gas-phase protolysis Ni(tmeda)Cl2 + HN(CH3)2 → Ni(N(CH3)2)(tmeda)Cl + HCl, tmeda: tetramethylethylenediamine by ωB97X-D3(BJ) => bond length r(Ni–Cl) (reactant 1, reacting bond) 2.21 angstrom, Mayer bond order of the reacting Ni-Cl bond in the first reactant 0.83, net charge on the Ni atom in reactant 1 by Hirshfeld partitioning 0.28 e, internuclear distance of the reacting H–N bond in the second reactant 1.01 angstrom, Mayer's bond order for the reacting hydrogen-nitrogen bond in the second-listed reactant 0.98